First-principles data

PBE+D3 predicts that a slab model of the (110) surface of ZnSe (about 10 Å thick, with S for the outermost Se) has an electron affinity of 3.8 eV.

DFT (PBE) gives the (11-20) face of NiAs-type VP (P63/mmc) (11.0 Å film) a mean distance to the nearest neighbour of 2.344 Å, a distance between the film's outermost nuclei of 9.617 Å and a shortest distance between two atoms of 2.260 Å.

r2SCAN+D4 predicts that a sheet of Bi2InSbTe6 (Cm) (1 layer) (remark: doubtful) has an electron affinity of 4.8 eV.

HSEsol predicts that PbCdSeTe (P3m1) has a calculated smallest direct gap of 2.056 eV.